Computed values

* gaseous SbFBr2⁻, doublet, anion of: dibromofluoroantimony: ωB97X-D3(BJ) harmonic wave number ν̃ of vibration 1 of 6 in order of increasing energy 30 1/cm, harmonic wave number ν̃ of vibration 2 of 6 in order of increasing energy 61 1/cm, harmonic wave number ν̃ of vibration 3 of 6 in order of increasing energy 156 1/cm, harmonic wave number ν̃ of vibration 4 of 6 in order of increasing energy 158 1/cm, harmonic wave number ν̃ of vibration 5 of 6 in order of increasing energy 200 1/cm, harmonic wave number ν̃ of vibration 6 of 6 in order of increasing energy 587 1/cm
* β-Si3N4(0001) with 6.0 NH2 and 6.0 NH per nm², band of the rock of NH2 bonded to Si (2 modes per cell) at the reacting site before the step N-H* + Si(nPr)Cl3 → N-Si(nPr)Cl2* + HCl, 1.5 nm² cell: rev-vdW-DF2 (remark: such values missed their lab check in r2SCAN+rVV10; less sure, as it couples to atoms that were held) harmonic band position averaged over modes with intensities as weights 840 1/cm
* monoclinic hafnium dioxide, pair made of substitutional Zr on the Hf site and substitutional C on the O site, charge +4, at a 3-fold site of O, C1 symmetry, local vibrational mode: the 2nd highest of 3, mainly a stretch of O-C: PBEsol at r2SCAN's lattice (remark: its lab check passed, but had no case like this) harm. freq. 1181 1/cm
* hydroxylated tetragonal SrTiO3(001), SrO-ended, with 3.3 OH that bridge two Sr and 3.3 lattice OH per nm², band of the bend of OH bonded to two Sr and Ti (the lower in wavenumber of 2 such; 4 modes per cell), 1.2 nm² per periodic cell: rev-vdW-DF2 (remark: such values missed their lab check in r2SCAN+rVV10; the real surface's full reconstruction is left out) harmonic band position averaged over modes with intensities as weights 1055 1/cm
* NH2/H-terminated Si(100)-(2×1) (one of each per dimer, all NH2 on the same side of the dimer row), band of the bend of NH bonded to Hf and Si (mixed with the wag of NH2 bonded to Si; the lower in wavenumber of 2 such; one mode per cell) at the reacting site after the step N-H* + HfCl4 → N-HfCl3* + HCl, 1.2 nm² per periodic cell: r2SCAN+rVV10 (remark: the product may have lower forms) harm. freq. 447 1/cm
* alpha-quartz silicon dioxide, pair made of substitutional Ge on the Si site and substitutional C on the Si site, charge +1, C1 symmetry, local vibrational mode: the highest of 2: RPBE at r2SCAN's lattice (remark: its lab check passed, but had no case like this) harm. freq. 1466 1/cm
* zircon-type hafnium orthosilicate, interstitial H atom, charge +1, C1 symmetry, local vibrational mode: the 3rd highest of 4, a bend or wag of H across its bond to O, in a phonon gap: r2SCAN meta-GGA (remark: its lab check passed, but had no case like this) harm. freq. 817 1/cm, ω_harm (¹⁶O→¹⁸O, one O at 1.00 Å from defect H) 812 1/cm
* h-BN (P63/mmc), Si on B's site next to interstitial H, at the measured lattice, charge 0, C3v symmetry, local vibrational mode: the only one, mainly a stretch of Si-H: HSE06 hybrid DFT harm. freq. 2553 1/cm
* hydroxylated monoclinic ZrO2(-111) slab carrying 4.5 bridging OH groups per square nanometer, band of the bend of OH bonded to two Zr (the higher in wavenumber of 2 such; 2 modes per cell) at the reacting site after the step O-H* + HfCl4 → O-HfCl3* + HCl, 1.3 nm² per periodic cell: GGA-PBEsol (remark: such values missed their lab check in r2SCAN+rVV10; the product may have lower forms) harmonic band position averaged over modes with intensities as weights 816 1/cm
* diamond (carbon), pair made of an interstitial H atom and a native C interstitial, charge +1, Cs symmetry, local vibrational mode: the 2nd highest of 6 found about its light atoms: RPBE at r2SCAN's lattice harm. freq. 1852 1/cm
* alpha-aluminium oxide (R-3c), pair made of an interstitial H atom and substitutional Zr on the Al site, charge -2, C3 symmetry, local vibrational mode: the 2nd highest of 2, a bend or wag of H across its bonds to Al and Zr, 2-fold degenerate: HSE06 at r2SCAN's lattice harm. freq. 1135 1/cm
* gaseous Os(OH)⁻, quintet, anion of: hydroxoosmium: ωB97X-D3(BJ) harmonic wave number ν̃ of vibration 1 of 3 in order of increasing energy 488 1/cm, harmonic wave number ν̃ of vibration 2 of 3 in order of increasing energy 607 1/cm, harmonic wave number ν̃ of vibration 3 of 3 in order of increasing energy 3837 1/cm
* germanium, pair made of an interstitial F atom and substitutional P, at the measured lattice, charge 0, C3v symmetry, local vibrational mode: the 2nd highest of 2, shared by the defect's F and P: GGA-PBEsol (remark: the cell may be too small) vibrational wavenumber in the harmonic approximation using a cell with 64 sites and a single k point 299 1/cm
* wurtzite GaN (P63mc), Sc on Ga's site next to interstitial H, charge -1, Cs symmetry, local vibrational mode: the 2nd highest of 4: PBEsol at r2SCAN's lattice harm. freq. 1315 1/cm
* cubic scandium(III) oxide, pair made of a vacant Sc site and substitutional N on the O site, charge +2, C1 symmetry, local vibrational mode: the 2nd highest of 3, an asymmetric O-N-O stretch: PBEsol at r2SCAN's lattice (remark: its lab check passed, but had no case like this) harm. freq. 1220 1/cm
* gaseous OsO3⁺, doublet, cation of: osmium trioxide: ωB97X-D3(BJ) harmonic wave number ν̃ of vibration 1 of 6 in order of increasing energy 233 1/cm, harmonic wave number ν̃ of vibration 2 of 6 in order of increasing energy 341 1/cm, harmonic wave number ν̃ of vibration 3 of 6 in order of increasing energy 344 1/cm, harmonic wave number ν̃ of vibration 4 of 6 in order of increasing energy 1067 1/cm, harmonic wave number ν̃ of vibration 5 of 6 in order of increasing energy 1068 1/cm, harmonic wave number ν̃ of vibration 6 of 6 in order of increasing energy 1119 1/cm
* gaseous NHF2⁻, doublet, in loosely held pieces, anion of: difluoroamine: ωB97X-D3(BJ) harmonic wave number ν̃ of vibration 1 of 6 in order of increasing energy 173 1/cm, harmonic wave number ν̃ of vibration 2 of 6 in order of increasing energy 400 1/cm, harmonic wave number ν̃ of vibration 3 of 6 in order of increasing energy 869 1/cm, harmonic wave number ν̃ of vibration 4 of 6 in order of increasing energy 969 1/cm, harmonic wave number ν̃ of vibration 5 of 6 in order of increasing energy 1601 1/cm, harmonic wave number ν̃ of vibration 6 of 6 in order of increasing energy 2116 1/cm
* wurtzite AlN (P63mc), vacancy of N next to interstitial H, charge 0, Cs symmetry, local vibrational mode: the 3rd highest of 3, a bend or wag of H across its bonds to Al and Al: RPBE at r2SCAN's lattice harm. freq. 1048 1/cm
* 4H-carborundum (P6_3mc), pair made of a native C interstitial and substitutional B on the C site, 4H polytype, charge -1, Cs symmetry, local vibrational mode: the highest of 3 found about its light atoms, shared by the defect's C and B: RPBE at r2SCAN's lattice harm. freq. 1340 1/cm
* hydroxylated bixbyite In2O3(111) surface with 3.4 bridging OH/nm², band of the bend of OH bonded to two In (one mode per cell) at the reacting site before the step O-H* + SiMe3(NMe2) → O-SiMe3* + HNMe2, 1.8 nm² per periodic cell: GGA-PBEsol (remark: such values missed their lab check in r2SCAN+rVV10) harm. freq. 748 1/cm
* gaseous AsOBr⁻, doublet, anion of: bromooxoarsenic: ωB97X-D3(BJ) harmonic wave number ν̃ of vibration 1 of 3 in order of increasing energy 158 1/cm, harmonic wave number ν̃ of vibration 2 of 3 in order of increasing energy 229 1/cm, harmonic wave number ν̃ of vibration 3 of 3 in order of increasing energy 943 1/cm
* gaseous PtO(OH), name: hydroxooxoplatinum: ωB97X-D3(BJ) harmonic wave number ν̃ of vibration 1 of 6 in order of increasing energy 111 1/cm, harmonic wave number ν̃ of vibration 2 of 6 in order of increasing energy 408 1/cm, harmonic wave number ν̃ of vibration 3 of 6 in order of increasing energy 723 1/cm, harmonic wave number ν̃ of vibration 4 of 6 in order of increasing energy 731 1/cm, harmonic wave number ν̃ of vibration 5 of 6 in order of increasing energy 955 1/cm, harmonic wave number ν̃ of vibration 6 of 6 in order of increasing energy 3841 1/cm
* clean Ru(0001), band of the skeletal bend at CH bonded to two C and Ru (mixed with the skeletal bend at C bonded to two C and N; 2 modes per cell) at the reacting site after the step aniline → NHPh* + H* (aniline dissociates at a bond to H), 1.0 nm² per periodic cell: GGA-PBEsol (remark: such values missed their lab check in r2SCAN+rVV10; the product may have lower forms) harmonic band position averaged over modes with intensities as weights 551 1/cm
* magnesia, pair made of substitutional Na on the Mg site and substitutional N on the O site, charge +3, C1 symmetry, local vibrational mode: the 3rd highest of 3, mainly a stretch of Mg-N: PBEsol at r2SCAN's lattice (remark: its lab check passed, but had no case like this; may lie within the host's longitudinal optical band) harm. freq. 716 1/cm
* InGaZnO4 (P2/m), N on O's site next to N on O's site, Ga and Zn ordered in rows, charge +1, Ci but nearly C2h symmetry, local vibrational mode: the 3rd highest of 3 found about its light atoms: r2SCAN meta-GGA (remark: its lab check passed, but had no case like this; the defect has a further local mode, which wasn't calculated) harm. freq. 744 1/cm, harmonic frequency with ¹⁵N substituted for ¹⁴N at both N atoms of the defect 725 1/cm
* gaseous SbCl2Br⁻, doublet, anion of: bromodichloroantimony: ωB97X-D3(BJ) harmonic wave number ν̃ of vibration 1 of 6 in order of increasing energy 36 1/cm, harmonic wave number ν̃ of vibration 2 of 6 in order of increasing energy 70 1/cm, harmonic wave number ν̃ of vibration 3 of 6 in order of increasing energy 124 1/cm, harmonic wave number ν̃ of vibration 4 of 6 in order of increasing energy 160 1/cm, harmonic wave number ν̃ of vibration 5 of 6 in order of increasing energy 234 1/cm, harmonic wave number ν̃ of vibration 6 of 6 in order of increasing energy 353 1/cm
* A-type lanthanum(III) oxide, substitutional Al on the La site, charge 0, C3 but nearly C3v symmetry, local vibrational mode: the 3rd highest of 3, mainly a stretch of O-Al: r2SCAN meta-GGA (remark: its lab check passed, but had no case like this) harm. freq. 608 1/cm
* gallium(III) phosphide, interstitial H atom, charge -1, C3v symmetry, local vibrational mode: the 2nd highest of 2, a bend or wag of H across its bond to Ga, 2-fold degenerate: HSE06 at r2SCAN's lattice vibrational wavenumber in the harmonic approximation using a cell with 64 sites and a single k point 838 1/cm